Calculated properties

- β-ZrF4 (100) surface, ligand transfer F* + Al(CH3)3 → CH3* + AlF(CH3)2, which hands CH3 to a top Zr atom (originally bonded to 6 F), periodic surface cell, 1.54 nm² in area: r2SCAN+rVV10 new C–Zr bond length in the product 2.17 angstrom